When silicon-site lithium in 4H-SiC (polytype 4H, cubic (k) Si site, charge state -3, N_def = 1E20 cm^-3, direction-averaged, carrier scattering of phonons omitted) is calculated with PBEsol (partly with r2SCAN force constants) + T-matrix and Boltzmann transport (remark: the same calculation in r2SCAN missed its lab check on dopants that give free carriers; the defect's scattering is probably a little low), the relative decrease in lattice thermal conductivity κ_L at room temperature is 38 % and the increase in thermal resistivity at room temperature is 1.4 m K/kW.